{"compound": "wurtzite GaN(0001) sandwiched between short-circuited B-terminated ZrB2(0001) electrodes", "system": "film thickness 8 cation planes, AlB2-structured ZrB2 strained in-plane to match the film, atomically sharp interfaces, single-domain state", "method": "PBEsol with a finer k-mesh on r²SCAN+rVV10 geometries", "remark": "the same calculation in HSE06 missed its lab check; sensitive to the k-mesh; a band edge is near the Fermi level in r2SCAN+rVV10, so carriers may spill into the film; in GaN, electron barriers came out too high and hole barriers too low", "electron barrier (interface that the polarization points away from) [eV]": -0.02, "electron barrier (interface that the polarization points toward) [eV]": 1.27, "hole barrier (interface that the polarization points away from) [eV]": 1.90, "hole barrier (interface that the polarization points toward) [eV]": 0.61}